{"compound": "AuLiH2", "space_group": "R-3m, No. 166", "method": "HSE06", "theoretical VBM–CBM gap [eV]": 1.0}